Simulation summary

Within r2SCAN meta-GGA, B<sub>4</sub>TaZr in P6/mmm is found to have a density of states within about 0.4 eV of the Fermi energy of 0.222 states/eV per atom.
A neutral Ta vacancy in TaMoN2 in P-3m1 (36-atom cell) was studied in GGA-PBEsol, where its density of states within about 0.4 eV of the Fermi energy equals 0.317 states/eV per atom.